Simulation summary

Cu3AsTe4 in I-42m by r2SCAN -> volume 26.5 Å³/atom